Simulation summary

Task: estimate the PBE0-D3(BJ) result for the gas-phase reaction ZrCl3(OtBu) → ZrCl3(OH) + Me2C=CH2 (remark: not checked against measurements).
Answer: Δ‡H at 298 K (one step) 192.5 kJ mol⁻¹ and activation entropy ΔS‡ at T = 298 K and p = 1 bar for a single step 11 J/(mol K)

Q: What does r2SCAN + Landauer transport give for the Mn-containing symmetric tilt CSL boundary Σ13 (320)[001] in fcc-Cu (substituting for Cu, 1.45 solute atoms per nm²) (remark: this method missed its lab check on pure metals' clean boundaries; what a magnetic solute adds depends strongly on the functional; may not be converged)?
A: The spin-up channel area-specific resistance is 0.244 fΩ m² and the AR_↓ is 0.383 fΩ m².

Q: What does transition-state theory on rev-vdW-DF2//r2SCAN+rVV10 give for methoxo(methyl)bis(methylcyclopentadienyl)hafnium adsorbed on a full inhibitor layer of butanal (bound by butanal → C4H7O* + ½ H2; 4.0 per nm²), less one molecule per cell, on bare W(110) (1.48 nm² cell) (remark: not checked against measurements; with estimated vibrations)?
A: The Arrhenius activation energy of molecular desorption at 250 °C is 0.83 eV, the lg(k_des/s⁻¹), molecular desorption, T = 150 °C is 8.8, the lg(k_des/s⁻¹), molecular desorption, T = 250 °C is 10.7 and the lg(k_des/s⁻¹), molecular desorption, T = 350 °C is 12.0.

Task: estimate the r2SCAN+rVV10 on rescaled r2SCAN geometries result for H at a vacancy trap on the Ta sublattice of trigonal CTa2 (P-3m1) (H next to 3 Ta) (remark: not checked against measurements).
Answer: ZPE-uncorrected E_bind(H_i–vacancy) with attraction taken as positive 0.90 eV and vacancy trap binding energy for the hydrogen interstitial (attraction positive, r2SCAN ZPVE included) 0.93 eV

Task: estimate the LAK on r2SCAN geometries result for an O atom (bonded to 2 In and 2 Zn; 3.64 Å from the defect) at interstitial H (charge -1; as a hydroxyl; nearest metals Zn at 2.3 Å, Zn at 2.5 Å, In at 2.6 Å, In at 2.6 Å and Ga at 3.0 Å) in amorphous InGaZnO4 quenched at 3 K/ps (remark: such values missed their lab check; a learned potential made the glass; it may ionize in a larger cell; metals trap two of the electrons, and in HSE06 such forms are almost never as stable as charge +1).
Answer: ¹⁷O quadrupolar coupling constant C_Q 1.43 MHz

Task: estimate the CCSD(T)//ωB97X-D3(BJ) result for the gas-phase ion-pair formation e⁻ + AlCl2(NC4H8) → AlCl(NC4H8)⁺ + Cl⁻ + e⁻ (ligand: pyrrolidino) (remark: not checked against measurements).
Answer: reaction threshold energy from thermochemistry at 0 K 8.55 eV

Q: What does r2SCAN give for orthorhombic NiSi (Pnma) (MnP-type structure, axes b < a < c, in tension along [001], other stresses relaxed) (remark: not well converged with the k-mesh, so an early peak may not be real)?
A: The true tensile stress at 14% strain is 14.9 GPa, the true tensile stress at 15% strain is 14.9 GPa, the true tensile stress at 15.3% strain is 14.6 GPa, the true tensile stress at 15.6% strain is 14.6 GPa, the true tensile stress at 16.2% strain is 13.4 GPa and the true tensile stress at 17.5% strain is 0.27 GPa.

Task: estimate the r2SCAN + a Boltzmann size-effect model result for phi-AgIn2 (I4/mcm) ((111) top surface, current in that plane and perpendicular to [10-1], single crystal with fully diffuse surfaces) (remark: not checked against measurements; its bulk resistivity comes from a calculation that missed its lab check).
Answer: electrical resistivity at T = 295 K for a square cross-section interconnect line with 5 nm width 31.3 μΩ·cm, electrical resistivity at T = 295 K for a square cross-section interconnect line with 10 nm width 21.9 μΩ·cm and electrical resistivity at T = 295 K for a square cross-section interconnect line with 20 nm width 17.2 μΩ·cm